{"formula": "uncovered (110) face of molybdenum", "case": "surface Mo atom (bonded to H and 10 Mo, and to Si of the adsorbate; level with the adsorbate-free surface's top heavy atom; one of 2 alike) beside reacted SiH3Cl (split into SiH2 (on Mo), H (on Mo) and Cl (on Mo)), coverage = 0.89/nm2", "xc": "r2SCAN ΔSCF on r2SCAN+rVV10 geometries", "remark": "its lab check passed, but had no case like this; other products may be lower", "core-level Mo 3d5/2 binding energy (from the Fermi level, calibrated to one measured line) [eV]": 227.62, "core-level Mo 3d5/2 binding-energy shift (relative to the substrate's own line) [eV]": -0.28, "initial-state part of the Mo 3d5/2 shift (relative to the substrate's own line) [eV]": -0.25, "final-state (screening) part of the Mo 3d5/2 shift (relative to the substrate's own line) [eV]": -0.03}
{"formula": "amorphous Al2O3 between Mo(110) electrodes with 6.2 more O per nm²", "case": "Mo atom (bonded to 1 O at 2.21 Å, 9 Mo at 2.59 to 3.25 Å and 1 Al at 2.75 Å; bonded to the added Al; in the electrode's outer plane) at Al on Mo's site (1.0 Å outside the electrode's outer plane) in a stack", "xc": "r2SCAN ΔSCF", "remark": "atoms' shifts narrowly missed their lab check; one small model of the interface; the stack has a lower, rebuilt form", "core-level Mo 3d5/2 binding energy (from the Fermi level, calibrated to one measured line) [eV]": 227.81, "core-level Mo 3d binding-energy shift (relative to the mean line inside the electrode without the defect) [eV]": -0.26}